Computed values

slab model of the orthorhombic Pca21 Hf0.5Zr0.5O2 (011) surface (free-standing, 8 cation layers), polar direction c, Hf/Zr/Hf/Zr plane sequence, per 37 Å² cell the positive face gains 2 F⁻ and the negative face has as many O replaced with F | r²SCAN+rVV10 (remark: not checked against measurements; it may have no barrier to the lower form; only metastable) | separation of cation layers 7 and 8 (layer 1 at the face with positive polarization charge): 1.716 Å